First-principles data

[r²SCANh] MgZn2N2 (P-3m1): net magnetic moment μ = 0.00 Bohr magnetons per atom
[PBE] hexagonal Ti2CSe (P63/mmc, hexagonal): net magnetic moment μ = 0.00 Bohr magnetons per atom
[r²SCAN+rVV10] orthorhombic Zn2VN3 (Cmc21, orthorhombic): net magnetic moment μ = 0.00 Bohr magnetons per atom
[PBE] tetragonal LaIrAl2Si (I4mm, tetragonal): net magnetic moment μ = 0.00 Bohr magnetons per atom
[r²SCAN] orthorhombic CsHg2Sb3 (Cmcm, orthorhombic): net magnetic moment μ = 0.00 Bohr magnetons per atom
[r²SCAN+U] GdMnGe2O7 (Cmme): net magnetic moment μ = 0.00 Bohr magnetons per atom
[HSEsol] tetragonal RbAgBr3 (I4/mmm, tetragonal): net magnetic moment μ = 0.00 Bohr magnetons per atom
[r²SCAN] Na3BiO4 (C2/m): net magnetic moment μ = 0.00 Bohr magnetons per atom
[r²SCAN] rhombohedral SiO2N (R3, rhombohedral): net magnetic moment μ = 0.00 Bohr magnetons per atom
[r²SCAN+U+rVV10] triclinic Na3BiMn2O6 (P-1, triclinic): net magnetic moment μ = 0.00 Bohr magnetons per atom
[r²SCAN] BaCl2·2H2O (C2/c): net magnetic moment μ = 0.00 Bohr magnetons per atom
[r²SCAN] orthorhombic Li5CuO3 (Cmme, orthorhombic): net magnetic moment μ = 0.00 Bohr magnetons per atom
[r²SCAN+rVV10] NbSe2ICl (P-1): net magnetic moment μ = 0.00 Bohr magnetons per atom
[r²SCAN] La3Pd4Si4 (Immm): net magnetic moment μ = 0.00 Bohr magnetons per atom
[r²SCAN+rVV10] monoclinic Na2AgCu3O6 (C2/m, monoclinic): net magnetic moment μ = 0.00 Bohr magnetons per atom
[PBE] cubic MgZrRu2 (Fm-3m, cubic): net magnetic moment μ = 0.00 Bohr magnetons per atom